First-principles data

[r2SCAN] lithium strontium aluminum fluoride (LiSrAlF₆) (space group P2₁/c, No. 14): formation energy per atom = -3.86 eV per atom
[r2SCAN] Nb4InSiC2 (space group P-6m2): formation energy per atom = -0.56 eV per atom
[r2SCAN] Hf₃Ni₂RhAl₃ intermetallic (space group P6̄2m, No. 189): formation energy per atom = -0.73 eV per atom
[r2SCAN+U] CuCd(SeO₃)₂ (space group P2₁/c, No. 14): formation energy per atom = -1.05 eV per atom